Computed values

With HSE06 ΔSCF on r²SCAN+rVV10 geometries, we obtain for a C atom (in C8H8O2Ru; bonded to O and Ru; one of 2 alike) of the adsorbed product of the step Ru(chd)(CO)3 → Ru(chd)(CO)2* + CO (chd = 1,3-cyclohexadiene) on OH-terminated m-HfO2(-111) (terminal OH: 2.3 nm⁻², bridging OH: 2.3 nm⁻²) (coverage 0.76 per nm²) (remark: not checked against measurements; the product may have lower forms) a core-level C 1s binding-energy shift (relative to C bonded to O and Ru in gaseous Ru(chd)(CO)3) of -1.10 eV.
Calculations on a C atom (in C13H17Hf; bonded to 3 H and Hf) of the adsorbed product of the step O-H* + Hf(MeCp)2Me(OMe) → O-Hf(MeCp)2Me* + MeOH on α-cristobalite SiO2 (101) with silanol number αOH = 4.9 nm⁻² (single silanols) (coverage 0.61 per nm²) with PBEsol ΔSCF on r²SCAN+rVV10 geometries (remark: not checked against measurements; the product may have lower forms) yield a core-level C 1s binding-energy shift (relative to C bonded to 3 H and Hf in gaseous Hf(MeCp)2Me(OMe)) of 0.56 eV.
With RPBE ΔSCF on r²SCAN+rVV10 geometries, we obtain for a C atom (bonded to 3 H and N; one of 8 alike) of intact adsorbed Ti(NMe2)4 on bare Ru(0001) slab (coverage 0.99 per nm²) (remark: not checked against measurements) a C 1s binding energy shift with respect to C bound to 3 H and one N in gas-phase TDMAT (work function of the adsorbate-free surface added) of -0.57 eV.
Calculations on a nearest-neighbor C_Al–V_Al pair in corundum (alumina) (charge -2, atom: C with 3 O at 1.29 Å, part of the defect) with HSE06 ΔSCF on r²SCAN geometries (remark: such values missed their lab check) yield a C 1s core-level binding energy shift relative to substitutional C on the Al site in charge state +1 of -0.91 eV.
With r²SCAN ΔSCF on r²SCAN+rVV10 geometries, we obtain for a C atom (in C4F5; bonded to 2 F and C; 1.9 Å above the adsorbate-free surface's top heavy atom) of reacted hexafluorobutadiene (split into C4F5 (on Si) and F (on Si)) on Si(100)-(2×1) with one OH and one H coadsorbed on each dimer in a non-alternating arrangement along the row (coverage 0.85 per nm²) (remark: not checked against measurements; other products may be lower; less sure, as electrons probably drifted into a level that the hole pulls down) a C 1s XPS chemical shift referenced to the C atom bonded to C and 2 F in the free C4F6 molecule of -2.28 eV and a C 1s BE shift due to final-state effects (ref. C bound to 2 F and C in C4F6 vapour) of -1.58 eV.